{"formula": "Nb11W5 (211)", "sg": "Pm-3m", "xc": "DFT (r2SCAN)", "surface formation energy [J/m²]": 2.88}
{"formula": "CuTiVS4", "sg": "Pmma", "xc": "DFT (r2SCAN)", "ΔH_f [eV/atom]": -1.20}
{"formula": "HfZn3 (11-20)", "sg": "P6_3/mmc", "xc": "r2SCAN+rVV10", "surface formation energy [J/m²]": 1.74}
{"formula": "ordered BeGeSb1.5P0.5", "sg": "C2", "xc": "an optimally tuned hybrid (PBE-based)", "optimally tuned α_SR [%]": 23.1, "spatial spread of the Wannier orbital on which the hybrid functional is tuned [Å²]": 4.25}